AlTaV6 in Amm2, orthorhombic was studied in DFT-r2SCAN, where its tantalum electric field gradient (Vzz) equals 12.2 ×10²¹ V/m², its (Vxx − Vyy)/Vzz at the Ta site equals 0.63, its Ta NQCC (absolute value) equals 933 MHz, its highest NQR transition frequency for Ta equals 192 MHz, its aluminum electric field gradient (Vzz) equals -0.96 ×10²¹ V/m² and its (Vxx − Vyy)/Vzz at the Al site equals 0.15. Within DFT-r2SCAN, PPd4 in I4_1/a, tetragonal is found to have a phosphorus electric field gradient (Vzz) of 0.73 ×10²¹ V/m² and a (Vxx − Vyy)/Vzz at the P site of 0.00. GeHf2Ni9 in P4/mmm, tetragonal was studied in DFT-r2SCAN, where its hafnium electric field gradient (Vzz) equals 2.04 ×10²¹ V/m², its (Vxx − Vyy)/Vzz at the Hf site equals 0.00, its Hf NQCC (absolute value) equals 166 MHz, its highest NQR transition frequency for Hf equals 35.6 MHz, its germanium electric field gradient (Vzz) equals 0.39 ×10²¹ V/m² and its (Vxx − Vyy)/Vzz at the Ge site equals 0.00. Within DFT-r2SCAN, Au3BiSi in Imma, orthorhombic is found to have a silicon electric field gradient (Vzz) of -1.63 ×10²¹ V/m², a (Vxx − Vyy)/Vzz at the Si site of 0.24, a bismuth electric field gradient (Vzz) of -2.78 ×10²¹ V/m², a (Vxx − Vyy)/Vzz at the Bi site of 0.49, a Bi NQCC (absolute value) of 28.4 MHz and a highest NQR transition frequency for Bi of 4.63 MHz. Within r2SCAN+rVV10, C8H18Cu3N12O6S2 in P-1, triclinic is found to have a sulfur electric field gradient (Vzz) of -20.7 ×10²¹ V/m², a (Vxx − Vyy)/Vzz at the S site of 0.40, a S NQCC (absolute value) of 34.7 MHz and a highest NQR transition frequency for S of 17.8 MHz. Within r2SCAN+rVV10, Br2I4Rb2Re in C2/m, monoclinic is found to have a rubidium electric field gradient (Vzz) of 0.57 ×10²¹ V/m², a (Vxx − Vyy)/Vzz at the Rb site of 0.33, a Rb NQCC (absolute value) of 1.85 MHz, a highest NQR transition frequency for Rb of 0.939 MHz, a rhenium electric field gradient (Vzz) of -6.05 ×10²¹ V/m² and a (Vxx − Vyy)/Vzz at the Re site of 0.34. ordered In0.5Ga0.5 in P2_1/m, monoclinic was studied in DFT-r2SCAN, where its indium electric field gradient (Vzz) equals 3.26 ×10²¹ V/m², its (Vxx − Vyy)/Vzz at the In site equals 0.84, its In NQCC (absolute value) equals 60.8 MHz, its highest NQR transition frequency for In equals 9.53 MHz, its gallium electric field gradient (Vzz) equals -2.56 ×10²¹ V/m² and its (Vxx − Vyy)/Vzz at the Ga site equals 0.99. BaPRh in P2_13, cubic was studied in DFT-r2SCAN, where its phosphorus electric field gradient (Vzz) equals 2.22 ×10²¹ V/m² and its (Vxx − Vyy)/Vzz at the P site equals 0.00.